Within r²SCAN+rVV10//rev-vdW-DF2, the CH$_3$C(CH$_2$)(CH$_3$)N/MoSi$_2$(112) adsorption system (tetragonal phase, Si-terminated, 16.9 Si/nm² preadsorbed) (surface cell area 1.24 nm²) (remark: the same calculation in rev-vdW-DF2 missed its lab check on clean surfaces; the surface itself rearranges; the layer rearranges into a lower form than its reference) is found to have a ΔE$_{form}$ with CH$_4$, NH$_3$ and H$_2$ gases as the energy reference of 1.61 eV and an E$_{ads}$ − E$_{ads}$(clean surface), positive if weaker of -0.55 eV.

Within RPBE//rev-vdW-DF2, the amidinate species AlH(Me-amd) adsorbed on a (0001)-oriented ruthenium surface (Me-amd: N,N'-dimethylacetamidinate) (remark: the same calculation in rev-vdW-DF2 missed its lab check) is found to have a formation energy relative to Al(s), CH$_4$(g), NH$_3$(g) and H$_2$(g) of 2.81 eV.

CH$_3$CH$_2$CHC on Rh(111) was studied in rev-vdW-DF2 (remark: this method missed its lab check), where its E$_f$ (vs. CH$_4$(g), H$_2$(g)) equals 2.49 eV.

Co(CH3CH(CH2)NC(CH3)NCH(CH3)CH3)(iPr-amd) adsorbed on Co(0001) (iPr-amd: N,N'-diisopropylacetamidinate) was studied in RPBE//rev-vdW-DF2 (remark: the same calculation in rev-vdW-DF2 missed its lab check), where its formation energy relative to Co(s), CH$_4$(g), NH$_3$(g) and H$_2$(g) equals 20.35 eV.